[DFT-PBEsol] Ti3RuCoCu in I4/mmm, I4/mmm order with 100% unlike pairs: E_form = -0.4 eV/atom
[PET-OMat-S (machine-learned potential)] Ni5RuAl6 in Cmmm, No. 65: E_form = -0.7 eV/atom
[DFT (r2SCAN)] TaMoNiAl9 in R3, No. 146: E_form = -0.2 eV/atom
[vdW-DF2] Cd5SeTe4 in I-4m2: E_form = -0.4 eV/atom